Calculated properties

According to r²SCAN+rVV10, Pb2Bi2Se5 (P-3m1) has a volume of 29.0 Å³/atom.

At the DFT-PBEsol level, cubic SrVO3 (remark: the magnetic order is undecided) shows a net magnetic moment of 0.04 μB/atom.

At the DFT-r2SCAN level, LiNbTeO6 (R3, #146) shows a bulk modulus of 119 GPa.

At the DFT-r2SCAN level, Co2Pd4As3 (Amm2, #38) shows a formation energy of -0.26 eV/atom.

At the r²SCAN+rVV10 level, BaGaN (Cmcm, #63) shows a formation energy of -0.69 eV/atom.

According to the study of adsorption in HSE06 (starting from r²SCAN's structures), the YHf2B6 (0001) surface (P6/mmm, #191) has an adsorption energy of H by HSE06 of -1.22 eV.

At the B3LYP level, TlY4In3(AsO4)8 (I-42m, #121) shows a formation energy of -1.93 eV/atom.

At the DFT (LDA) level, the Ti4AlC3 (10-10) surface (P63/mmc, #194) shows a work function of 4.22 eV.

According to HSE06 with spin-orbit coupling, In3AsP2 (Cc, #9) has a linear coefficient of the conduction edge's spin splitting in HSE06 of 0.01 eV Å, a share of Rashba's pattern in the conduction edge's spins in HSE06 of 0.00 %, a valley splitting of the valence edge in HSE06 of 0.000 meV and an excess of the least direct gap over the band gap with spin-orbit coupling in HSE06 of 0.00 eV.

According to DFT-r2SCAN, the (110) surface of Sc4AgIn3 (P4/mmm) has a work function of 3.81 eV.

According to DFT-r2SCAN, Ca3Bi2O (Pbam, #55) has a bulk modulus of 39 GPa.

At the DFT-r2SCAN level, Nb2BeSi (P21/m, #11) shows a formation energy of -0.64 eV/atom.

According to DFT-r2SCAN, SrSCl (Immm, #71) has a volume of 27.7 Å³/atom.

According to r²SCAN+U with 4.5 eV on Fe, the (001) surface of Fe2GaO2(BO3) (Pbam, #55) (on: cation, u: Fe 4.5) (remark: with the H2O split) has an adsorption energy of H2O on a metal or metalloid ion of -1.02 eV and an adsorption energy of H2O on a metal or metalloid ion less that of NH3 of 0.11 eV.

At the r²SCAN+rVV10 level, Pd3Au4 (Immm) shows a shear modulus of 44 GPa and a Young's modulus of 121 GPa.

At the r²SCAN+rVV10 level, neutral V_{Te} in LaOTeSe2 (P4/nmm, #129) shows a change of the net moment by a vacancy of 0.00 μB.